DFT results

* amorphous SiO2 with 2.1 OSiMe3 and 2.1 OH per nm², C atom (in C11H20O2; bonded to H and 2 C) of reacted 2,2,6,6-tetramethyl-3,5-heptanedione (enol) (turned into C12H23O2 (with CH3 from the slab, on Si)), coverage 0.69 per nm²: r2SCAN ΔSCF on r2SCAN+rVV10 geometries (remark: its lab check passed, but had no case like this; one small patch, and a learned potential made the glass; the surface is metastable, as it has a lower form; other products may be lower) core-level C 1s binding energy (from the vacuum level of the adsorbate-free surface, calibrated to one measured line) 288.40 eV